According to r2SCAN+rVV10, the Li₃Pb₂Lu₃Te₈ (101) surface [P2/m] has an ionization potential (IP) of 4.38 eV.
At the Boltzmann equation in r2SCAN+rVV10 level, Be₂PoTe [R3m] (temperature: 300) shows a direction-averaged lattice thermal conductivity κL at 300 K from dispersion-corrected r2SCAN of 43.8 W/(m·K), a lowest principal lattice thermal conductivity at 300 K from the phonon Boltzmann equation with r2SCAN force constants of 33.38 W/(m·K), a lattice thermal conductivity anisotropy ratio κ_max/κ_min at 300 K (BTE, r2SCAN) of 1.47, a mean ratio of phonon line width to phonon frequency at 300 K (DFT-BTE, r2SCAN) of 0.36 % and a relative coherence contribution to the lattice thermal conductivity at 300 K (BTE, r2SCAN) of 0.15 %.